Cs₂SiSe₄ (#12) was studied in r²SCAN+rVV10, where its K0 equals 17 GPa.
Y₄CuTe₃ (#166) was studied in r²SCAN+rVV10, where its density equals 6.04 g/cm^3, its formation energy with respect to competing phases equals 78 meV atom⁻¹, its cohesive energy of the solid equals 4.82 eV atom⁻¹ and its electronic density of states at the Fermi level N(EF) equals 0.51 per eV per atom.
Within r2SCAN meta-GGA, Lu₄Hf₃O₁₂ (#2) is found to have a shear modulus G of 83 GPa and a Young's modulus of 217 GPa.
Ca3AlAs3 (Pnma) was studied in DD-RSH-CAM with spin-orbit coupling, where its computed bandgap difference (lowest direct − fundamental, DD-RSH-CAM) equals 0.00 eV.
Ni₆S₅ (#36) was studied in r2SCAN meta-GGA, where its net spin moment equals 0.00 μ_B/atom.
Within r2SCAN meta-GGA, MnIr₂(311) (#65) (slab: large) is found to have a ΔE_O* (r2SCAN) of -0.30 eV, a r²SCAN adsorption energy of CO of -2.24 eV and a r2SCAN adsorption energy of O relative to that of CO of 1.945 eV.
Within r²SCAN+rVV10, AcHgBi₂ (#123) is found to have a formation energy of -0.64 eV atom⁻¹.
TaZn₇Ge₈As₁₂P₄ (#1) was studied in r2SCAN meta-GGA, where its K0 equals 71 GPa.
MnFe3O5 (Cmcm) was studied in r²SCAN+U+rVV10, where its density equals 5.50 g/cm^3 and its formation energy with respect to competing phases equals 41 meV atom⁻¹.
Within GGA-PBEsol, SrPdGa₃(131) (#63) is found to have an E_surf of 1.04 J m⁻².
LaCoSbO (#129) was studied in r2SCAN meta-GGA, where its K0 equals 78 GPa.
Substitutional Fe on the Si site in K₄BaTa₆Si₄O₂₆ (#38) was studied in the study of a defect (r²SCAN, against HSE06's band edges), where its ΔHf of the defect at EF = E_VBM + Eg/2 in its most favorable growth limit equals 1.10 eV.
Within r2SCAN meta-GGA, Ti₄TaMo (#12) is found to have a density of 7.69 g/cm^3, a formation energy with respect to competing phases of 46 meV atom⁻¹, a cohesive energy of the solid of 5.41 eV atom⁻¹ and an electronic density of states at the Fermi level N(EF) of 1.19 per eV per atom.
Ti₇Ta₈RuC₁₆ (#2) was studied in r2SCAN meta-GGA, where its net spin moment equals 0.00 μ_B/atom.
Within r2SCAN meta-GGA, Na₂AgAs₂ (#12) is found to have a net spin moment of 0.00 μ_B/atom.
InAl3P4 (P-43m) (start: r²SCAN) was studied in G₀W₀@r²SCAN, where its min. Eg^dir (G0W0, r2SCAN start) equals 2.68 eV and its minimum direct gap minus fundamental gap from G0W0 on top of r2SCAN equals 0.00 eV.